DFT results

1. MnZn2N3 in Cmc21, (100) surface, 9.4 Å film: r²SCAN+rVV10 (remark: not the ground state) ionization potential 4.62 eV
2. carbon nitride imide (HC$_2$N$_3$), (1 1 0) facet, 11.6 Å thick film: HSE06 hybrid DFT ionization potential 7.43 eV